Simulation summary

Within Boltzmann equation in r²SCAN+D4, dehydroxylated pyrophyllite (Al2Si4O11) (P-1) is found to have a r2SCAN BTE coherent share of κ_lat at 300 K of 7.11 %, an average κ_L at 300 K (BTE, r2SCAN) of 8.02 W/m·K, a mean relative phonon linewidth at 300 K (dispersion-corrected r2SCAN) of 2.3 %, a lowest directional κ_L at 300 K (r2SCAN, phonon BTE) of 1.42 W/m·K and a r2SCAN+rVV10 anisotropy ratio (max/min) of the lattice thermal conductivity at 300 K of 8.9.